Al substituting for Si at the Σ11 (113)[1-10] symmetric tilt grain boundary in fluorite NiSi2, substituting for Si 3.1 Å from the boundary plane, one solute atom per 0.72 nm²
functional: r2SCAN meta-GGA
remark: not checked against measurements
bulk-to-segregation-site energy difference for the solute, substitutional in bulk NiSi2 as reference (negative = exothermic segregation): 0.50 eV